Au2Fr2SSe (space group Amm2, no. 38) by r2SCAN+rVV10 -> E_mix (ref. FrAuSe and FrAuS, both Cmcm) 1.632 meV atom⁻¹